Compound  Space group  System  Theory  Remark  Surface energy σ [J m⁻²]  experiment
orthorhombic CuV9  Cmmm, no. 65  (010) facet, film 7.9 angstroms in thickness  vdW-DF3-opt2  doubtful: it includes the strain energy of another functional's geometry  2.58  -
Ga-III  -  (110) facet, film 14.0 angstroms in thickness  MACE-MPA-0 (machine-learned potential)  -  0.51  Ga (Cmce): mean surface energy = 0.767 J/m² (283 to 293 K)